Calculations on a free-standing (001) nanofilm (thickness 1.09 nm) of orthorhombic HfSi2 [Cmcm, No. 63] (6 atomic layers thick, [1-10] transport direction, T = 300 K) with PBEsol + non-self-consistent spin-orbit coupling on rescaled r2SCAN geometries (remark: not checked against measurements) yield a ballistic conductance per unit width for a Fermi level shift of -0.2 eV of 5.01 G₀/nm, a ballistic conductance per unit width for a Fermi level shift of -0.1 eV of 4.43 G₀/nm, a ballistic conductance per unit width for a Fermi level shift of +0.1 eV of 3.96 G₀/nm and a ballistic conductance per unit width for a Fermi level shift of +0.2 eV of 3.40 G₀/nm.